| compound | space group | system | functional | density of states within about 0.4 eV of the Fermi level [states/eV per atom] |
|---|---|---|---|---|
| L12 AuCu3 | Pm-3m, cubic | Ag substituting for Cu (Ag_{Cu}), substitution level 1/24 | r²SCAN | 0.283 |